Simulation summary

C6H9N3O2 in P21 by rVV10 => direction-averaged hole mass m_h (harmonic mean) 3.261 mₑ, polycrystalline shear modulus in the Voigt-Reuss-Hill approximation 9.04 GPa, Hill-averaged Young's modulus 23.48 GPa, VRH Poisson's ratio 0.298
Fe2Te3O12 in P21/c by HSE06 (remark: not the ground state; doubtful) => direction-averaged hole mass m_h (harmonic mean) 2.976 mₑ
Sc2SeTe2 in R3m, No. 160, (0001)-plane biaxial strain: -1.2% by r2SCAN+rVV10 => direction-averaged hole mass m_h (harmonic mean) 0.292 mₑ, strain-induced change in total energy 2.760 meV/atom, average in-plane stress (σ_xx + σ_yy)/2 (tensile > 0) -1.270 GPa
CsOsF6 in R-3m, No. 166, under uniaxial strain of +0.5% in the [1-100] direction by r2SCAN (remark: doubtful) => direction-averaged hole mass m_h (harmonic mean) 8.243 mₑ
Ag2CdGeS3Se in Cm, No. 8 by HSE06 (remark: doubtful: two programs disagree under PBEsol) => direction-averaged hole mass m_h (harmonic mean) 0.422 mₑ
wurtz-stannite MgCu2SiS4, (100)-plane biaxial strain: -0.75% by LDA => direction-averaged hole mass m_h (harmonic mean) 0.805 mₑ
InS in Pnnm, No. 58, under uniaxial strain of +3% in the [100] direction by HSE06 (remark: doubtful) => direction-averaged hole mass m_h (harmonic mean) 0.672 mₑ
PoSe2 in C2/m, No. 12 by r2SCAN+rVV10 (remark: doubtful) => direction-averaged hole mass m_h (harmonic mean) 0.257 mₑ
Pb6HgSTe6 in R3m, No. 160 by r2SCAN => direction-averaged hole mass m_h (harmonic mean) 0.368 mₑ
C13H12N2O2 in P-1, No. 2, (001)-plane biaxial strain: +0.8% by LDA => direction-averaged hole mass m_h (harmonic mean) 5.334 mₑ
Ca2AgBiSe4 in P2/m, No. 10 by optPBE-vdW => direction-averaged hole mass m_h (harmonic mean) 0.435 mₑ
Zn6Hg2S6TeSe in Imm2, No. 44, ε_biax = +1.6% in the (001) plane, all other strains zero by PBEsol => direction-averaged hole mass m_h (harmonic mean) 0.212 mₑ, strain-induced change in total energy 4.523 meV/atom, average in-plane stress (σ_xx + σ_yy)/2 (tensile > 0) 2.160 GPa
Sr5Bi2OTe in P4/mmm, No. 123, at a pressure of 4.5 GPa by r2SCAN => direction-averaged hole mass m_h (harmonic mean) 0.201 mₑ
AlSiO3 in P-31m, No. 162, (0001)-plane biaxial strain: +0.5% by r2SCAN => direction-averaged hole mass m_h (harmonic mean) 0.860 mₑ, strain-induced change in total energy 0.640 meV/atom, average in-plane stress (σ_xx + σ_yy)/2 (tensile > 0) 2.180 GPa
AlGaS2Se in Cmc21, No. 36 by rev-vdW-DF2 => direction-averaged hole mass m_h (harmonic mean) 0.725 mₑ, median optical transition energy E_med 5.622 eV
BaAl2Ga2O7 in P63/m, at 4.5 GPa by PBEsol => direction-averaged hole mass m_h (harmonic mean) 2.157 mₑ
Hg2Zn3S2Se3 in Imm2, No. 44 by TASK => direction-averaged hole mass m_h (harmonic mean) 0.345 mₑ
Eu2CN2Cl2 in C2/m, No. 12 by r2SCAN (remark: doubtful) => direction-averaged hole mass m_h (harmonic mean) 5.852 mₑ
InAl2P2As in Imm2, No. 44 by PBEsol => direction-averaged hole mass m_h (harmonic mean) 0.250 mₑ
Ba2ZrTiN4 in P4mm, No. 99 by r2SCAN => direction-averaged hole mass m_h (harmonic mean) 0.565 mₑ
CdAl2O4 in Imma, No. 74, (001)-plane biaxial strain: +4.5% by r2SCAN+SOC => direction-averaged hole mass m_h (harmonic mean) 1.100 mₑ, strain-induced change in total energy 32.34 meV/atom, average in-plane stress (σ_xx + σ_yy)/2 (tensile > 0) 10.10 GPa
SiCl2F3I in Cmce, No. 64 by r2SCAN+D3(BJ) => direction-averaged hole mass m_h (harmonic mean) 1.408 mₑ
C12H14N4O6Hg in P-1, No. 2, at the lattice parameters of C12H14N4O6Zn by HSE06+D3(BJ) (remark: doubtful) => direction-averaged hole mass m_h (harmonic mean) 3.426 mₑ
Hf2SnS5Se in P3m1, No. 156 by TASK => direction-averaged hole mass m_h (harmonic mean) 0.367 mₑ